Formula, Space group, Case, Method, Remark, Surface energy [J/m²]
AcHO2, P21/m, "(010) surface, 12.2 Å film", HSEsol, doubtful: it includes the strain energy of another functional's geometry, 0.75
FeAl5, Pmma, "(001) surface, 6.9 Å film", PBEsol, -, 1.40
(110) MnP-type SnPd surface, -, 9.9-Å-thick slab, rev-vdW-DF2, doubtful: it includes the strain energy of another functional's geometry, 1.28
CsTaSBr4, C2, "(100) surface, 16.9 Å film", r2SCAN, doubtful: it includes the strain energy of another functional's geometry, 0.04
(110) PtIr₃ surface, P4/mmm, 9.6-Å-thick slab, r²SCAN+SOC, doubtful: it includes the strain energy of another functional's geometry, 2.79
W2P3, C2/m, "(001) surface, 7.6 Å film", HSE06, doubtful: it includes the strain energy of another functional's geometry, 2.04
(110) BiTeS surface, C2/m, 4.1-Å-thick slab, r2SCAN, doubtful: it includes the strain energy of another functional's geometry, 0.21
(101̄0) In₃Pt₂ surface, P3̄m1, 11.8-Å-thick slab, LDA, doubtful: it includes the strain energy of another functional's geometry, 1.60
(001) Cu₅Pt₄ surface, I4/mmm, 7.6-Å-thick slab, r2SCAN, -, 1.97
VIr3In2, P4/mmm, "(110) surface, 8.2 Å film", r²SCAN-L, doubtful: it includes the strain energy of another functional's geometry, 1.52
(110) ordered PbS₀.₆Se₀.₄ surface, I4/mmm, 6.0-Å-thick slab, HSE06, -, 0.09
(112̄0) SnCa₂Te₃ surface, P3̄m1, 11.1-Å-thick slab, LAK, doubtful: it includes the strain energy of another functional's geometry, 0.50
(112̄0) GaNiV surface, P6̄m2, 4.1-Å-thick slab, HSE03, doubtful: it includes the strain energy of another functional's geometry, 1.90
NbRu3, P63/mmc, "(0001) surface, 8.7 Å film", HSEsol, doubtful: it includes the strain energy of another functional's geometry, 2.53
Ni5Ge, Cmmm, "(010) surface, 5.2 Å film", PET-OMat-S (machine-learned potential), -, 2.40
(112̄0) VTi₂C surface, P6₃/mmc, 7.3-Å-thick slab, PBEsol, -, 2.30
(101̄1) GaSb surface, R3̄m, 11.1-Å-thick slab, r2SCAN, -, 0.96
(100) HfNi₂Ge₂ surface, P4/nmm, 7.5-Å-thick slab, SevenNet-0 (machine-learned potential), -, 1.12
(010) LaAsS surface, Pnma, 3.9-Å-thick slab, r²SCAN+D3(BJ)-ATM, -, 0.81
(112̄0) IrLa₂Ca surface, R3̄m, 6.2-Å-thick slab, HSE06, doubtful: it includes the strain energy of another functional's geometry, 0.79
(101̄0) Sn₂CaTe₃ surface, P3̄m1, 15.4-Å-thick slab, LDA, doubtful: it includes the strain energy of another functional's geometry, 0.51
(101) ZnNb₄Si surface, P4/mcc, 3.9-Å-thick slab, PBEsol, -, 2.35
(101̄0) Al₂AgAu₂Ca surface, P3̄m1, 7.7-Å-thick slab, r²SCAN+SOC, doubtful: it includes the strain energy of another functional's geometry, 1.30
Sr2MgZn, P4/mmm, "(110) surface, 5.5 Å film", r²SCAN+SOC, -, 0.50
TiSe, Pnma, "(110) surface, 7.5 Å film", PET-OMat-S (machine-learned potential), -, 1.03
(112̄0) ordered Cd₀.₇₅Zn₀.₂₅S₀.₂₅Te₀.₇₅ surface, R3m, 11.0-Å-thick slab, LDA, doubtful: it includes the strain energy of another functional's geometry, 0.37
NaGeSb, P63mc, "(10-10) surface, 13.9 Å film", r2SCAN, doubtful: it includes the strain energy of another functional's geometry, 0.73
CaSc4Ga5, P4/mmm, "(110) surface, 4.8 Å film", r²SCAN+D3(BJ), -, 1.28
(010) AlLa₂Si surface, Pmc2₁, 6.1-Å-thick slab, PET-OMAD-S (machine-learned potential), -, 0.80
(101) Hf₂La₂O₅Se₂ surface, I4/mmm, 4.0-Å-thick slab, HSE06, -, 0.80
(101) Zn₄NiZr₅ surface, P4/mmm, 9.6-Å-thick slab, r2SCAN, -, 1.87
(110) FeCrSi surface, F4̄3m, 13.1-Å-thick slab, PBEsol, -, 3.03